Within r2SCAN, RuAl (Pm-3m, No. 221) (uniaxial deformation normal to the (100) planes, Poisson effect suppressed) is found to have an initial uniaxial-strain modulus of 344 GPa.